DFT results

Ti₂CN (Pmm2, No. 25), +2.4% biaxial strain in the (100) plane | PET-OMat-S (machine-learned potential) | volume 10.7 Å³ per atom
iron orthotantalate (FeTaO₄) (F222, No. 22), -1.6% uniaxial strain along [100] | PBEsol | net moment 0.00 μB per atom
TiFeO3 (R3c) | revTPSS | net moment 0.80 μB per atom
WMo₃Se₂Te₆ (P3m1, No. 156), -3% uniaxial strain along [1-100] | rev-vdW-DF2 | mean electron mass 0.50 electron masses
Ni₃Ag₃Sn₂ (Pmm2, No. 25), -0.5% biaxial strain in the (010) plane | PBEsol | longest distance from Ni to its first shell of neighbours 3.048 Å | strain normal to the (010) plane 0.665 %
Bi₃SbSe₆ (R3̄m, No. 166) | GFN1-xTB (tight binding) (remark: without LO-TO splitting) | top optical phonon 216 cm⁻¹
2H-carborundum, -1% biaxial strain in the (0001) plane | PET-OMAD-S (machine-learned potential) | energy relative to the unstrained cell 3.846 meV/atom | mean in-plane stress, positive in tension -6.068 GPa
GeSiO4 (F-43m) | PBE0@PBE | theoretical smallest direct gap 7.011 eV
cadmium indium selenide (CdIn₂Se₄) (C2, No. 5) | PBE | density 5.131 g/cm³ | mean distance to the nearest neighbour 2.647 Å [experimental value: CdIn2Se4 (tetragonal pseudocubic, P-42m): density = 5.54 g/cm³]
LiAgAuSn (F4̄3m, No. 216) | LDA | energy of formation -0.33 eV per atom
K₂RbBiCl₆ (Fm3̄m, No. 225) | LAK | theoretical smallest direct gap 4.609 eV
IrPt2NiSi2 (R-3m) | PET-OMat-S (machine-learned potential) | energy of formation -0.15 eV per atom